{"formula": "adsorbate-free Ru(0001) paired with hydroxylated monoclinic-phase ZrO2(-111) bearing 4.5 bridging OH per square nanometre", "case": "initial uptake of tricarbonyl(2,3-dimethylbutadiene)ruthenium with no inhibitor, p_precursor = 10 Pa", "xc": "transition-state theory on rev-vdW-DF2//r2SCAN+rVV10 (no better than guessing on published processes)", "remark": "this method missed its lab check on sticking probabilities; first steps on ideal surfaces, not a film's selectivity; the limits are for a further step that takes 1 s or no time; this approach missed its lab check on selectivity; uptake on Ru(0001) may be too high", "minimum log10 ratio of the uptake rate on Ru(0001) to that on ZrO2 at 150 °C": 10.9, "minimum log10 ratio of the uptake rate on Ru(0001) to that on ZrO2 at 250 °C": 10.2, "minimum log10 ratio of the uptake rate on Ru(0001) to that on ZrO2 at 350 °C": 9.7, "upper end of the range of log10(rate on Ru(0001) / rate on ZrO2) for uptake at 150 °C": 15.5, "upper end of the range of log10(rate on Ru(0001) / rate on ZrO2) for uptake at 250 °C": 13.7, "upper end of the range of log10(rate on Ru(0001) / rate on ZrO2) for uptake at 350 °C": 12.4}